- Rb₂GeS₃ [C2/m, No. 12]: r2SCAN+rVV10 density 3.14 g/cm3, decomposition energy (negative if stable) -28 meV per atom, atomisation energy per atom 3.62 eV/atom
- ZnPdSb₂F₁₆ [P1̄, No. 2]: r2SCAN+rVV10 density 4.28 g/cm3, atomisation energy per atom 3.52 eV/atom
- sodium vanadium oxide (Na₄V₂O₇) [C2/c, No. 15]: DFT (r2SCAN) density 2.64 g/cm3, decomposition energy (negative if stable) 15 meV per atom, atomisation energy per atom 4.97 eV/atom
- tetragonal BaCN₂: DFT (r2SCAN) density 4.51 g/cm3, decomposition energy (negative if stable) -438 meV per atom, atomisation energy per atom 5.75 eV/atom; vs experimental value: BaCN2 (orthorhombic, Pn21a or Pnma): density 3.11 g/cm³ (single crystal, X-ray density, X-ray diffraction)
- Th5O8Te2 [I4/mmm]: DFT (PBEsol) density 9.92 g/cm3
- RbScO2 [R-3m]: DFT (r2SCAN) density 4.60 g/cm3, decomposition energy (negative if stable) -22 meV per atom, atomisation energy per atom 5.53 eV/atom
- lutetium cobalt iodide (Lu₂Co₂I) [P6̄m2, No. 187]: DFT (r2SCAN) density 8.83 g/cm3, decomposition energy (negative if stable) 30 meV per atom, atomisation energy per atom 4.42 eV/atom, D(EF) 0.32 per eV per atom
- zirconium chloride (ZrCl) [R3̄m, No. 166]: r2SCAN+rVV10 density 4.65 g/cm3, decomposition energy (negative if stable) -57 meV per atom, D(EF) 0.23 per eV per atom